First-principles data

Calculations on CaZn<sub>2</sub>P<sub>2</sub> (space group P-3m1) with AMSET without the carriers' screening of phonons (r2SCAN's bands fitted to HSE06's, with spin-orbit coupling) yield a polar optical phonon (POP) fraction of intrinsic electron scattering at 600 K of 91 %, an n-type power factor anisotropy at 600 K (AMSET, best-axis peak over worst-axis value at the same doping) of 9.8, an AMSET power factor at 600 K and optimal electron doping along the most favourable axis of 40.7 μW/(cm K²), an AMSET n-type conductivity at 600 K for n = 10¹⁹ cm⁻³ of 63 S/cm and an electron drift mobility μ computed using AMSET at a carrier density of 10¹⁹ cm⁻³ and 600 K of 39 cm²/(V s).
Calculations on MgIn<sub>10</sub>O<sub>16</sub> (space group R3m) with r2SCAN meta-GGA yield a shear elastic modulus of 40 GPa and a Young's modulus of 111 GPa.
With r2SCAN meta-GGA, we obtain for Cu<sub>23</sub>Ag<sub>17</sub> (space group P1) a magnetic moment of 0.0 Bohr magnetons per atom.
Calculations on CaPtP (space group P6<sub>3</sub>/mmc) with r2SCAN+rVV10 yield an atomic volume of 20 Å3/atom.
With r2SCAN meta-GGA, we obtain for a (11-20) slab of Ca<sub>2</sub>Au<sub>6</sub>Si<sub>3</sub> (space group P-62m) a surface energy of 0.9 J/m².
With HSE06 hybrid DFT, we obtain for ZnInPS (space group R3m) a formation energy of -0.6 eV atom⁻¹.
With r2SCAN meta-GGA, we obtain for Ba6IrO2 (space group C2/m) (remark: the magnetic order is undecided) a maximum local moment m<sub>max</sub> of 0.03 μ_B, a magnetisation μ<sub>0M</sub> of 0.02 T and a magnitude of the spin polarization at the Fermi level of 21 %.
Calculations on MnPt<sub>2</sub>Au (space group P4/mmm) with r2SCAN meta-GGA (remark: the magnetic order is undecided) yield a magnetic moment of 1.1 Bohr magnetons per atom.